Calculations on selenium on a lattice site adjacent to platinum on a lattice site in elemental silicon (Si) (q = +1, S = 1/2, approximately C1 symmetry) with HSE (remark: sensitive to the k-mesh) yield a total spin-up minus spin-down population of the Pt atoms of 0.24 electrons, a total spin-up minus spin-down population of the Se atoms of 0.02 electrons and a total spin-up minus spin-down population of the Si atoms of 0.74 electrons.